DFT results

In5AlAs2P4 (P1) was studied in r2SCAN meta-GGA, where its formation energy equals -0.42 eV/atom.

NaLuRhSb (Imm2, no. 44) was studied in SevenNet-0 (machine-learned potential), where its volume equals 19.6 Å³/atom.

Within PET-OMat-S (machine-learned potential), Mn2Pd3Ag6 (C2/m, no. 12) is found to have a bulk modulus of 107 GPa.

As replacing S (As_S) (site 2 of 5) in Mo3S5Se (P3m1, no. 156) (1 out of 20) was studied in r2SCAN+rVV10, where its lattice constant a equals 3.211 Å, its lattice constant c equals 18.46 Å, its mean distance from the doped site to its 3 nearest neighbours equals 2.522 Å and its change in volume per atom equals -0.633 %.

LiScIrSb (F-43m, no. 216) was studied in vdW-DF-C09, where its hole mass (harmonic mean over directions) equals 0.316 m_e.

VCr8 (I4/mmm, no. 139) was studied in HSE12s, where its theoretical band gap equals 0.00 eV.

Within DFT (PBEsol), HfIn15Bi16 (I-4m2, no. 119) is found to have a lattice constant a of 9.841 Å and a lattice constant c of 19.13 Å.

Within r2SCAN meta-GGA, a PtCuAl4(001) slab (C2/m, no. 12) (21.1 Å slab) is found to have a mean distance to the nearest neighbour of 2.485 Å, a distance between the film's outermost nuclei of 19.90 Å and a shortest distance between two atoms of 2.414 Å.

A neutral Ca vacancy (V_Ca) (site 1 of 3) in ordered Sr0.25Ca0.75Au (P4/mmm, no. 123) (simulation box of 32 atoms) was studied in HSEsol, where its density of states within about 0.4 eV of the Fermi level equals 0.532 states/eV per atom.

an IrN2(010) slab (P2_1/c, no. 14) (4.9 Å slab) was studied in TPSS (remark: doubtful: it includes the strain energy of another functional's geometry), where its surface energy equals 0.77 J/m2.

The (110) surface of Au5Zn2 (C2/c) (9.1 Å film) was studied in r2SCAN+SOC, where its density of states within about 0.2 eV of the Fermi level equals 0.296 states/eV per atom.

an orthorhombic IrSi(110) slab (9.8 Å slab) was studied in PET-MAD-S 1.6 (machine-learned potential), where its surface energy equals 2.29 J/m2.

Within r2SCAN meta-GGA, Fe replacing Rh (Fe_Rh) (next to 6 Rh and 6 Ru) in Ru4Rh3Ni (P-6m2, no. 187) (doped with 8.33% iron) (remark: doubtful) is found to have a net spin moment of the cell of 7.193 μB.

Within r2SCAN meta-GGA, an AuCuSeS3(001) slab (P2_1/m, no. 11) (7.6 Å slab) is found to have a surface energy of 0.24 J/m2.

Within HISS, a Sr2Sn3O8(110) slab (C2/m, no. 12) (11.1 Å slab) is found to have an ionization potential of 7.11 eV.

Within vdW-DF2, TiO2 (I4/m, no. 87) is found to have a theoretical widest gap near the Fermi level of 1.752 eV and a theoretical gap between filled and empty levels of 1.752 eV. In experiments on TiO2 (phase not stated), the band gap is 3.3 eV.

a Sr2FeTaO6(010) slab (P2_1/c, no. 14) (8.4 Å slab) was studied in r2SCAN meta-GGA (remark: not the ground state), where its largest spin moment on one atom equals 4.059 μB.

A neutral interstitial B atom (B_i) in Ti3Al (I4/mmm, no. 139) (simulation box of 36 atoms) was studied in r2SCAN meta-GGA, where its density of states within about 0.4 eV of the Fermi level equals 0.960 states/eV per atom.

a Nb3W(0001) slab (R-3m, no. 166) (5.6 Å slab) was studied in DFT-LDA (remark: doubtful: it includes the strain energy of another functional's geometry), where its surface energy equals 2.95 J/m2.

Within DFT-LDA, a neutral La vacancy (V_La) (site 2 of 5) in MgLa14Bi (P4/mmm, no. 123) (pure-element reservoirs, 32-atom supercell) (remark: doubtful: it includes the strain energy of another functional's geometry) is found to have a formation energy of 1.86 eV.

A neutral Bi vacancy (V_Bi) in Ba5Bi2P (P-1, no. 2) (simulation box of 32 atoms) was studied in DFT (PBEsol), where its density of states within about 0.4 eV of the Fermi level equals 0.717 states/eV per atom.

an ordered PdIn0.5Al0.5(110) slab (P4/mmm, no. 123) (8.6 Å slab) was studied in HISS, where its theoretical band gap equals 0.00 eV.

Within HSE06+D3(BJ), TaSn3S2Se6 (P2/m, no. 10) (remark: doubtful: it includes the strain energy of another functional's geometry) is found to have a formation energy of -0.55 eV/atom.

Neutral interstitial Cs (Cs_i) in Cs2AuMnBr6 (I4/mmm, no. 139) (simulation box of 30 atoms) was studied in DFT-LDA, where its net spin moment of the cell equals 13 μB and its largest spin moment on one atom equals 4.020 μB.